When Sc3SeS3 in Cc is calculated with DFT (r2SCAN), the net moment is 0.00 μB per atom.
We ran r2SCAN+U on Ba2MoO4 in Immm (remark: the magnetic order is undecided) and found that its net moment is 0.00 μB per atom.
We ran DFT (r2SCAN) on MoSi2 (moly disilicide) in P6222 and found that its net moment is 0.00 μB per atom.
We ran r2SCAN+rVV10 on BiSbAs2 in Pmc21 and found that its net moment is 0.00 μB per atom.
When CaY3O2N2 in R-3m is calculated with DFT (r2SCAN), the net moment is 0.00 μB per atom.
When Pb2Ge3Te5 in R3m is calculated with r2SCAN+rVV10, the net moment is 0.00 μB per atom.
When Ag2Cd2Ga2Te3Se3 in C2 is calculated with DFT (r2SCAN), the net moment is 0.00 μB per atom.
We ran DFT (r2SCAN) on Zr2S in P63/mmc and found that its net moment is 0.00 μB per atom.
When alpha-tin(II) oxide is calculated with PBE0, the net moment is 0.00 μB per atom.
We ran DFT (r2SCAN) on MgTe in P-6m2 and found that its net moment is 0.00 μB per atom.
When Al3SnGeSb3 in R3m is calculated with r2SCAN+rVV10, the net moment is 0.00 μB per atom.
When Ti3TeO8 in P2/c is calculated with hybrid DFT (HSE06), the net moment is 0.00 μB per atom.